With DFT-r2SCAN, we obtain for monoclinic Hf<sub>2</sub>W<sub>2</sub>C<sub>3</sub> (hafnium tungsten carbide) (C2/m, no. 12) an elastic constant (C46) of -17.9 GPa.
With r2SCAN+rVV10 shifted to the HSE06 gap, we obtain for monoclinic Ba6 Br3 N2 Rh1 (C2/m, no. 12) a theoretical onset above band gap of 0.10 eV, an onset of direct absorption at 10 per μm of 2.04 eV, a direct absorption at 589 nm of 9.6 per μm and an efficiency of an ideal solar cell 0.5 μm thick by direct absorption of 22.6 %.
Calculations on rhombohedral intermetallic Sr<sub>2</sub>PdZnAl<sub>6</sub> (R-3, no. 148) with DFT-r2SCAN yield a width of hyperbolic range of 0.00 eV and a mean interband ε2 from 800 to 2500 nm of 39.
Calculations on trigonal SrSnV<sub>2</sub>O<sub>8</sub> (strontium tin vanadium oxide) (P-3m1, no. 164) with DFT-r2SCAN yield a mean Bader charge (Sr) of 1.71 e, a mean Bader charge (Sn) of 2.70 e, a mean Bader charge (V) of 2.28 e and a mean Bader charge (O) of -1.12 e.
With DFT-r2SCAN, we obtain for monoclinic CaIrGe (calcium iridium germanide) (P2<sub>1</sub>/c, no. 14) a reflectance (450 nm) of 45 %, a reflectance (550 nm) of 43 %, a reflectance (633 nm) of 48 % and a reflectance (650 nm) of 49 %.
With r2SCAN+U+rVV10 shifted to the HSE06 gap, we obtain for NH4NiPO4·H2O (Pmn21) a refractive index at 589 nm (along a) of 1.64, a refractive index at 589 nm (along b) of 1.63 and a refractive index at 589 nm (along c) of 1.66.
Calculations on orthorhombic K<sub>2</sub>CdAu<sub>4</sub>S<sub>4</sub> (potassium cadmium gold sulfide) (Ibam, no. 72) with DFT-r2SCAN yield a formation energy of -0.69 eV per atom.
Calculations on FeCo2Pt8 (C2/m) with DFT-r2SCAN yield a mean Bader basin volume (Fe) of 9.5 Å³, a mean Bader basin volume (Co) of 9.9 Å³ and a mean Bader basin volume (Pt) of 16.2 Å³.
Calculations on rhombohedral Ce1 H1 O1 (R-3m, no. 166) with r2SCAN shifted to the HSE06 gap yield a theoretical onset above band gap of 0.03 eV, an onset of direct absorption at 10 per μm of 2.55 eV, a direct absorption at 589 nm of 0.00 per μm and an efficiency of an ideal solar cell 0.5 μm thick by direct absorption of 12.1 %.
Calculations on trigonal Mg<sub>2</sub>CdO<sub>3</sub> (magnesium cadmium oxide) (P-3m1, no. 164) with GW (G₀W₀@r2SCAN) yield a theoretical least direct gap of 4.47 eV, a quasiparticle weight at valence top of 0.77, a quasiparticle weight at conduction bottom of 0.83, a theoretical band gap with spin-orbit coupling of 4.34 eV and a theoretical least direct gap with spin-orbit coupling of 4.47 eV.
With DFT-r2SCAN, we obtain for tetragonal intermetallic Hf<sub>3</sub>TiRu<sub>2</sub> (P4/mmm, no. 123) a quadrupole coupling size (Ru) of 28.2 MHz and a highest NQR line (Ru) of 8.46 MHz.
With DFT-r2SCAN, we obtain for ZrFe2Al5 (Cmme) a largest spin moment within a sphere of 2.32 μB.
Calculations on Pm6TcO12 (R-3) with r2SCAN shifted to the HSE06 gap yield a refractive index at long wavelengths of 2.19, an electronic permittivity of 4.78, a refractive index at 589 nm of 2.27, a birefringence at long wavelengths of 0.059, a birefringence at 589 nm of 0.052 and an onset of direct absorption at 1 per μm of 1.69 eV.
With r2SCAN+U, we obtain for CaCoF4 (I41/a) a quadrupole coupling size (Co) of 21.0 MHz, a highest NQR line (Co) of 4.51 MHz, a field gradient Vzz (F) of 5.46 ×10²¹ V/m² and a field gradient's asymmetry (F) of 0.08.
Calculations on monoclinic Ni3 Se2 Te4 (C2/m, no. 12) with DFT-r2SCAN yield a states at Fermi level with spin-orbit coupling of 0.52 per eV per atom.
Calculations on LiTlTcBr6 (P-31c) with DFT-HSE06 yield a theoretical band gap of 2.00 eV.